Calculations on an O atom (bonded to 2 In and 1 Zn; 3.80 Å from the defect) at an O vacancy holding one H (charge +1; as H on metal; the missing O was bonded to 1 Ga and 3 Zn; nearest metals Ga at 1.8 Å, Zn at 2.1 Å, Zn at 2.3 Å, Zn at 2.8 Å and Zn at 2.9 Å) in amorphous InGaZnO4 quenched at 270 K/ps with HSE06 on r2SCAN geometries (remark: such values missed their lab check; a learned potential made the glass) yield a NQCC C_Q for ¹⁷O of 5.59 MHz.
With harmonic transition-state theory on rev-vdW-DF2, we obtain for dissociation of adsorbed Ru(C2H5) into Ru* and C2H5* on Ru(0001) (remark: this method missed its lab check on barriers) a log10 k_f(200 °C) in s⁻¹ of 6.9, a log10 k_f(300 °C) in s⁻¹ of 7.8, a log10 k_f(400 °C) in s⁻¹ of 8.4 and a log10 of the backward rate constant in site⁻¹ s⁻¹ at 300 °C and unit coverages of 8.9.